Computed values

Crystal & Space group & Functional & Bulk modulus B [GPa] \\
\hline
Cd31MnO16Te16 & C2 & DFT-r2SCAN & 66 \\